Computed values

formula	system	functional	remark	⁶⁷Zn quadrupolar coupling constant C_Q [MHz]	asymmetry parameter of the nuclear quadrupole interaction
a-InGaZnO4 (low density, 4.75 g/cc)	Zn atom (bonded to 4 O at 1.97 to 2.03 Å), quenched, defect-free, sample ID 4	r²SCAN	such values missed their lab check; a learned potential made the glass; the sign means little, as η is near 1	18.8	0.99